First-principles data

formula & space group & case & theory & remark & result \\
\hline
HfNb2CN2 & P3m1 & +6.75% shear strain between [1-100] and [0001] & r2SCAN+rVV10 & - & density of states within about 0.2 eV of the Fermi energy 0.385 states/eV per atom \\
Ga4S3Te3 & C2/m & at 3 GPa & PBE+D3(BJ) & - & density of states within about 0.2 eV of the Fermi energy 0.235 states/eV per atom \\
MoCoZn$_2$ & P4/mmm & - & PBE & - & density of states within about 0.2 eV of the Fermi energy 1.092 states/eV per atom; Fermi-surface average of v$_F$ 2.587 10⁵ m/s; spin polarization around the Fermi energy -57.33 %; maximum spin magnetic moment on a single atom 1.609 μ_B \\
MoSiC2 & P63mc & +2% biaxial strain in the (10-10) plane & AM05 & - & density of states within about 0.2 eV of the Fermi energy 0.372 states/eV per atom \\
InPt & Pm$\bar{3}$m & - & PBEsol & - & density of states within about 0.2 eV of the Fermi energy 0.371 states/eV per atom; Fermi-surface average of v$_F$ 9.820 10⁵ m/s \\
NiSi2 & I4/mcm & +2.4% biaxial strain in the (001) plane & r2SCAN & - & density of states within about 0.2 eV of the Fermi energy 0.288 states/eV per atom; energy relative to the unstrained structure 16.44 meV per atom; average in-plane stress (σ$_{xx}$ + σ$_{yy}$)/2 (tensile > 0) 8.624 GPa \\
Pb$_2$NbZrO$_6$ & Fm$\bar{3}$m & ε_[110] = +0.5%, uniaxial & r2SCAN+rVV10 & - & density of states within about 0.2 eV of the Fermi energy 0.387 states/eV per atom; energy relative to the unstrained structure 0.110 meV per atom; axial stress under uniaxial loading (tensile positive) 0.368 GPa \\
Pb$_2$BeSn$_2$Te$_5$ & P4mm & - & PBEsol & doubtful & density of states within about 0.2 eV of the Fermi energy 0.293 states/eV per atom \\
ReSSe & R3m & - & PBE+D3(BJ) & - & density of states within about 0.2 eV of the Fermi energy 0.680 states/eV per atom; Fermi-surface average of v$_F$ 3.578 10⁵ m/s \\
simple cubic elemental tin & - & - & LDA+SOC & doubtful & density of states within about 0.2 eV of the Fermi energy 0.525 states/eV per atom \\
Pt$_3$NiGe$_2$Si$_2$ & Pm & -1.5% (001) biaxial strain & PBEsol & - & density of states within about 0.2 eV of the Fermi energy 0.297 states/eV per atom; energy relative to the unstrained structure 5.456 meV per atom; average in-plane stress (σ$_{xx}$ + σ$_{yy}$)/2 (tensile > 0) -3.846 GPa \\
hexagonal Ni$_2$In & P6$_3$/mmc & - & PW91 & doubtful & density of states within about 0.2 eV of the Fermi energy 0.654 states/eV per atom \\
NbTaSeTe$_3$ & P3m1 & - & r2SCAN & - & density of states within about 0.2 eV of the Fermi energy 0.938 states/eV per atom \\
HgSiCSe & - & nanosheet, biaxially strained in plane by +1.5% & PBE & - & density of states within about 0.2 eV of the Fermi energy 0.402 states/eV per atom; energy relative to the unstrained structure 3.876 meV per atom; average in-plane stress σ$_{2D}$ (+ tensile, − compressive) 1.517 N/m \\
NbWSe4 & - & sheet & r2SCAN & - & density of states within about 0.2 eV of the Fermi energy 0.513 states/eV per atom \\
ordered In$_{0.5}$Ga$_{0.5}$ & Aem2 & ε_[001] = +1.2%, uniaxial & PBE & - & density of states within about 0.2 eV of the Fermi energy 0.250 states/eV per atom; energy relative to the unstrained structure 0.418 meV per atom; axial stress under uniaxial loading (tensile positive) 0.553 GPa \\